Mo (space group Im-3m, no. 229), migration of the Ti_Mo–V_Mo pair, path: the lowest for long-range travel
functional: GGA-PBEsol
E_mig: 1.38 eV

Ni adatom on the Ni/Si-terminated (010) surface of MnP-type NiSi, without surface reconstruction
functional: r²SCAN
remark: this method missed its lab check on pure metals' adatoms; its lowest form is Si vacancy plus Si on Ni's site plus 2 × Ni adatom; this ideal face wouldn't be stable in equilibrium
migration barrier parallel to [100]: 0.87 eV
relative saddle energy (path ∥ [100], unreconstructed defect taken as zero): 0.74 eV
hopping barrier across [100]: 1.20 eV
energy of the saddle point for diffusion perpendicular to [100] with respect to the unreconstructed defect: 1.07 eV

OsAl (space group Pm-3m, no. 221), Os on Al's site paired with one Al vacancy
functional: GGA-PBEsol
remark: the same calculation in r2SCAN missed its lab check on diffusion in compounds; its lowest form is Os vacancy plus 2 × Os on Al's site; a lower path may exist
E_mig: 3.21 eV
activation energy for diffusion (formation + migration), stoichiometric crystal at 300 °C: 5.42 eV
Esp − E_unrec, saddle point minus unreconstructed defect: 1.33 eV

ferroelectric orthorhombic HfO2, Mn interstitial migration, path: the lowest for long-range travel along one line, charge 0
functional: HSE06
remark: a change of spin could lower the barrier; not checked against measurements
E_mig: 2.29 eV

diffusion of the pair of substitutional Si and a vacancy on Ti sites along the Σ5 (210)[001] symmetric tilt grain boundary in rock-salt TiN
functional: RPBE
remark: not checked against measurements; not relaxed in its magnetic state
Em along [001]: 3.03 eV
minimum migration barrier over directions, relative to the bulk value: -0.28 eV
migration barrier in the easiest direction minus the bulk's, plus the segregation energy: -1.38 eV

zinc-blende GaSb (space group F-43m), O migration by the interstitial mechanism, path: the lowest for long-range travel, charge 0
functional: r²SCAN
remark: not checked against measurements
E_mig: 1.29 eV
activation volume for migration (positive when the barrier increases with pressure): 0.1 Å3
rate of change of the diffusion barrier with equibiaxial tensile strain in the (001) plane, lowest value over orientations: -14 meV/%
biaxial strain sensitivity of the activation energy for migration, (001) plane, tension positive, signed maximum over orientations: 26 meV/%
lowest (signed) strain coefficient of the migration energy among orientations, under uniaxial tension along [110]: -7 meV/%
max. dE_m/dε over orientations (uniaxial stress ∥ [110], tensile ε > 0): 28 meV/%

diffusion of the O self-interstitial in bulk monoclinic ZrO2, charge -2
functional: GGA-PBEsol
remark: not checked against measurements; no finite-size charge correction
E_mig: 0.20 eV

TiSi2 (space group Fddd, no. 70), vacancy-assisted Ni migration, Si-site substitutional–vacancy pair, vacancy also on the Si site, a shortest and c longest axis
functional: RPBE on r²SCAN geometries
remark: not checked against measurements; activation energies built on it missed their lab check
Em along [1-10]: 0.80 eV
upper bound on the 3D migration barrier: 0.85 eV
highest transition-state energy among the impurity hops, referenced to the ground-state impurity–vacancy complex: 0.64 eV

CuAl2 (space group I4/mcm, no. 140), Cu-Al divacancy
functional: RPBE
remark: the same calculation in r2SCAN missed its lab check on diffusion in compounds
activation energy for migration along [001]: 0.46 eV
activation energy for diffusion along c (formation + migration), stoichiometric crystal at 300 °C: 2.32 eV

c-Si, Ni interstitial migration, path: the lowest for long-range travel, charge 0
functional: HSE06
E_mig: 0.14 eV

α-quartz SiO2 (space group P3221), P migration by the interstitial mechanism, path: the lowest for long-range travel along one line, charge -1
functional: HSE06
remark: not checked against measurements
E_mig: 1.49 eV

V_Rh at the Al-terminated (111) surface of CsCl-type RhAl, ideal bulk truncation, energetically most favorable termination
functional: RPBE
remark: the same calculation in r2SCAN missed its lab check on pure metals' adatoms; this ideal face wouldn't be stable in equilibrium
energy barrier to migration: 2.15 eV
diffusion activation energy Q = E_f + Em, stoichiometric crystal at 300 °C: 2.71 eV

PtAl (space group P2_13, no. 198), Al on Pt's site paired with one Pt vacancy
functional: GGA-PBEsol
remark: the same calculation in r2SCAN missed its lab check on diffusion in compounds
E_mig: 2.49 eV
activation energy for diffusion (formation + migration), stoichiometric crystal at 300 °C: 6.23 eV

the Al vacancy on Al-terminated D513 Ni2Al3(0001), ideal cut, lowest-energy termination
functional: r²SCAN
remark: this method missed its lab check on pure metals' adatoms; this ideal face wouldn't be stable in equilibrium
energy barrier to migration: 1.21 eV
diffusion activation energy Q = E_f + Em, stoichiometric crystal at 300 °C: 2.86 eV

Pd adatom on the Pd/Si-terminated (10-10) surface of Fe2P-type Pd2Si, ideal bulk truncation, energetically most favorable termination
functional: RPBE
remark: the same calculation in r2SCAN missed its lab check on pure metals' adatoms; a lower path may exist; the crystal distorts easily, so it may depend on the cell
hopping barrier across [001]: 1.60 eV
activation energy Q for diffusion transverse to [001], formation plus migration, at exact stoichiometry and 300 °C: 1.75 eV

Zr (space group P63/mmc), W migration by the vacancy mechanism, on Zr's site, paired with a vacancy of Zr
functional: PBEsol on r²SCAN geometries
remark: not checked against measurements
barrier to migration parallel to the (001) plane: 0.79 eV
upper bound on the 3D migration barrier: 1.01 eV
highest transition-state energy among the impurity hops, referenced to the ground-state impurity–vacancy complex: 0.79 eV
solute–vacancy binding energy (positive = attractive): 0.18 eV